{"compound": "UO2Br", "system": "two-dimensional (2D) nanosheet", "method": "PBEsol+U+D4", "magnetic moment [μB per atom]": 0.25}
{"compound": "LaFe2Si", "space_group": "R-3m", "system": "(11-20) surface, 4.0 Å film", "method": "optPBE-vdW", "magnetic moment [μB per atom]": 0.93}
{"compound": "ZrFe4Si2(100) slab", "space_group": "P4_2/mnm", "system": "10.3 Å slab", "method": "DFT-PBEsol", "magnetic moment [μB per atom]": 0.58}
{"compound": "Rb4TiVF10", "space_group": "C2/m", "method": "DFT-PBEsol", "magnetic moment [μB per atom]": 0.19}
{"compound": "V2S3(11-20) slab", "space_group": "R-3c", "system": "11.2 Å slab", "method": "HISS", "magnetic moment [μB per atom]": 0.80}
{"compound": "MgVO3(110) slab", "space_group": "Cmcm", "system": "18.6 Å slab", "method": "DFT (LDA)", "magnetic moment [μB per atom]": 0.20}
{"compound": "Zr4CrZn3(110) slab", "space_group": "P4/mmm", "system": "6.9 Å slab", "method": "DFT-HSE06", "remark": "doubtful: the cells may be in different spin or electronic states, so their differences needn't come from the stated change", "magnetic moment [μB per atom]": 0.48}
{"compound": "Sr2CoWO6", "space_group": "I4/m", "method": "HISS", "remark": "not the ground state", "magnetic moment [μB per atom]": 0.30}